Simulation summary

crystal & space group & functional & density of states within about 0.4 eV of the Fermi level [states/eV per atom] \\
\hline
BaGaP2O8 & #12 & LAK & 0.675 \\